Simulation summary

According to DFT (r2SCAN), AlCu2GaTe4 (I-4, No. 82) has a heat of formation of -0.4 eV per atom.

At the DFT (PBEsol) level, CCr2Sn (P63/mmc, No. 194) (remark: without LO-TO splitting) shows a highest Γ-point phonon frequency of 675 cm-1.